YbCa3S4 in Pmmm, No. 47 by r²SCAN → magnetic moment 0.00 μB/atom
K2PtAu3 in R-3m by r²SCAN → magnetic moment 0.00 μB/atom
WIr8Tl in I4/mmm by r²SCAN → magnetic moment 0.00 μB/atom
SnIn2HgS6 in I4_1/amd, No. 141 by r2SCAN+rVV10 → magnetic moment 0.00 μB/atom
Ga4O5 in C2/m, No. 12 by r²SCAN → magnetic moment 0.00 μB/atom
Tl2ZrO3 in Cmcm by r²SCAN → magnetic moment 0.00 μB/atom
VSbO5 in P-1, No. 2 by r²SCAN → magnetic moment 0.00 μB/atom
Pt4K2H in R3m, No. 160 by r²SCAN → magnetic moment 0.00 μB/atom
Tl2Ti2HfC2 in R-3m, No. 166 by r²SCAN → magnetic moment 0.00 μB/atom
WLa2O6 in P-3, No. 147 by r2SCAN+U → magnetic moment 0.00 μB/atom
Sn2ZrHf2N2 in P6_3/mmc, No. 194 by r²SCAN → magnetic moment 0.00 μB/atom
MgAc2SiO6 in Fm-3m, No. 225 by r²SCAN → magnetic moment 0.00 μB/atom
AlBiTe3 in P2_1/m, No. 11 by r2SCAN+rVV10 → magnetic moment 0.00 μB/atom
La4O5Te in P-3m1, No. 164 by r²SCAN → magnetic moment 0.00 μB/atom
ZrS2 in Pnma, No. 62 by r2SCAN+rVV10 → magnetic moment 0.00 μB/atom
SnNi24Mg11O36 in Cmmm, No. 65 by r2SCAN+U → magnetic moment 0.00 μB/atom
NbPd17Au7Zn11Al12 in P3m1 by r²SCAN → magnetic moment 0.00 μB/atom
SiTe2 in R3, No. 146 by r2SCAN+rVV10 → magnetic moment 0.00 μB/atom
Ba3Cu2Sc2O5Te2 in I4/mmm by HSE06 → magnetic moment 0.00 μB/atom
RbNaDy2O4 in P63/mmc by r²SCAN (remark: 4f moments left out) → magnetic moment 0.00 μB/atom
GaInNiYb in Pnma, No. 62 by r²SCAN → magnetic moment 0.00 μB/atom
TaBO4 in I41/amd by r2SCANh → magnetic moment 0.00 μB/atom
Ra2Pa2O7 in Imma by r²SCAN → magnetic moment 0.00 μB/atom
Al26YbB54 in P6/mmm, No. 191 by PBEsol → magnetic moment 0.00 μB/atom
CuAl2 in Fddd by r²SCAN → magnetic moment 0.00 μB/atom
Cu2Mn3As3O12 in C2/c, No. 15 by r2SCAN+U (remark: the magnetic order is undecided) → magnetic moment 0.70 μB/atom
Cu3Se2 in P-421m by r²SCAN (remark: the magnetic order is undecided) → magnetic moment 0.11 μB/atom
CaTl2S4 in R-3m, No. 166 by HSE06+D3 → magnetic moment 0.00 μB/atom
SnTi2O6 in P-31m, No. 162 by r²SCAN → magnetic moment 0.00 μB/atom
BeY2Si in Amm2, No. 38 by r²SCAN → magnetic moment 0.20 μB/atom
MnTa48Si15 in P1, No. 1 by r²SCAN (remark: the magnetic order is undecided) → magnetic moment 0.03 μB/atom
Bi2Se3 in P6_3mc, No. 186 by rev-vdW-DF2 → magnetic moment 0.00 μB/atom